DFT results

HSE06 run on Hf on Al's site near the interface of amorphous HfO2 on amorphous Al2O3, 0.4 Å into the amorphous Al2O3 from interface 1, at a site bonded to 5 O (remark: one site in one model; shallow levels aren't counted) finished: stable charge state at the a-HfO2 VBM = 1 e, most stable charge state when E_F lies at the CBM of a-HfO2 = -1 e
HISS run on missing O atom near the interface of amorphous HfO2 with amorphous SiO2, within non-crystalline HfO2, 2.7 Å from interface no. 1 (remark: one site in one model; shallow levels aren't counted; includes a wider rearrangement of the stack; a lower structure may be missing) finished: stable charge state at the a-HfO2 VBM = 2 e, most stable charge state when E_F lies at the CBM of a-HfO2 = 0.00 e